{"formula": "InGaZnO4 in a low-density amorphous state at 4.75 g/cm³", "case": "In atom (bonded to 4 O; to 5 O without the defect; 2.32 Å from the defect) at an O vacancy (charge +2; the missing O was bonded to 1 In and 2 Zn; nearest metals In at 2.3 Å, Zn at 2.5 Å, Zn at 2.8 Å, Ga at 3.2 Å and Ga at 3.4 Å)", "xc": "r²SCAN", "remark": "not checked against measurements; a learned potential made the glass; without the cell's charged background, about 0.2 eV higher per unit of positive charge; with the core hole its sign may differ", "initial-state indium 1s core-electron binding energy minus its mean value in the film without defects [eV]": 0.92, "initial-state In 1s core-level binding energy shift relative to the same atom in the defect-free structure [eV]": 1.38}